At the r2SCAN+rVV10 level, UCl3F (C2/m) shows a volume of 23.3 Å³ per atom.

According to r2SCAN+rVV10, K2Eu2BiSb (P4mm) has a volume of 41.8 Å³ per atom.

According to r2SCAN+rVV10, YbSc2Bi (Cmcm) has a volume of 26.9 Å³ per atom.

According to r²SCAN, CsRbPb2F6 (Amm2) has a volume of 21.9 Å³ per atom.

At the r²SCAN level, LaCuAuGa2 (Imm2) shows a volume of 19.7 Å³ per atom.

At the r²SCAN level, Sr3Mg2Cu2P4 (P-3m1) shows a volume of 21.8 Å³ per atom.

At the r²SCAN level, La2Ni4InAs3 (P-4m2) shows a volume of 17.7 Å³ per atom.

According to r²SCAN, Ta5RhPt4 (P4/mmm) has a volume of 16.0 Å³ per atom.

According to r2SCAN+U, Mn5Fe(PO4)6 (P1) has a volume of 12.0 Å³ per atom.

According to r²SCAN, V5Si4 (P4_12_12) has a volume of 13.2 Å³ per atom.

At the r²SCAN level, Mg16VAl12 (R3m) shows a volume of 19.4 Å³ per atom.

At the r²SCAN level, Sc6PtZn5 (Cmmm) shows a volume of 18.3 Å³ per atom.

At the r²SCAN level, NaNbN2 (R-3m) shows a volume of 11.9 Å³ per atom.

According to r²SCAN, NiSiAsP2 (Cm) has a volume of 16.3 Å³ per atom.

According to r2SCAN+U, RbSrCeCl6 (P-31c) has a volume of 36.7 Å³ per atom.

At the r2SCAN+rVV10 level, K4Y3MnS8 (R-3m) shows a volume of 24.5 Å³ per atom.